DFT results

At the PBEsol level, the 8-formula-unit SrTiO₃ perovskite supercell with 4 Ca substituted for Sr (one quasi-random cell, (001) film at +3% biaxial strain, space group Pm, pseudocubic axes a ≤ b, single domain at 0 K and fixed strain) (remark: the same calculation in r2SCAN+rVV10 missed its lab check; the perovskite cell's tilts and polarity may come from its cation order; for one orientation of the dopants; the cell is polar, so this may be a frozen ferroelectric's response; omits the quantum motion that keeps real SrTiO3 non-polar) shows a lowest eigenvalue of ε(0) of 24.8, a median eigenvalue of the static permittivity tensor ε_s of 47.1 and a static dielectric constant κ along the highest-permittivity principal axis of 52.0.
At the HSE06 + Boltzmann transport with a constant mean free path level, Pt2Si3 [P63/mmc] (r2SCAN structure) (remark: the same calculation in r2SCAN missed its lab check) shows a weak-field ordinary Hall coefficient at 295 K with the magnetic field along the a axis of 2.34 ×10⁻¹⁰ m³/C, an ordinary Hall coefficient R_0 in the low-field limit (T = 295 K, H ∥ c, negative for electrons) of 0.279 ×10⁻¹⁰ m³/C and a direction-averaged ordinary low-field Hall coefficient R_H at 295 K (negative for electrons) of 1.65 ×10⁻¹⁰ m³/C.